* Hf4AgN2S (P-6m2): r2SCAN meta-GGA phonon-limited basal-plane resistivity at 300 K 35.84 μΩ-cm, c-axis resistivity due to electron-phonon scattering at 300 K 86.22 μΩ-cm, electron-phonon mass enhancement parameter λ 0.536, electron mean free path λ (300 K) 4.329 nm
* VW$_{2}$MoSi$_{8}$ (P4/mmm): r2SCAN meta-GGA phonon-limited basal-plane resistivity at 300 K 20.50 μΩ-cm, c-axis resistivity due to electron-phonon scattering at 300 K 57.70 μΩ-cm, electron-phonon mass enhancement parameter λ 0.186, electron mean free path λ (300 K) 14.06 nm
* Ba$_{2}$Li (I4/mcm): DFT (PBEsol) (remark: doubtful) phonon-limited basal-plane resistivity at 300 K 166.9 μΩ-cm, c-axis resistivity due to electron-phonon scattering at 300 K 177.2 μΩ-cm
* NbV$_{3}$CN$_{3}$ (P3m1), using the NbW$_{3}$CN$_{3}$ cell parameters: r2SCAN meta-GGA phonon-limited basal-plane resistivity at 300 K 46.22 μΩ-cm, c-axis resistivity due to electron-phonon scattering at 300 K 423.9 μΩ-cm, electron-phonon mass enhancement parameter λ 0.449, electron mean free path λ (300 K) 3.039 nm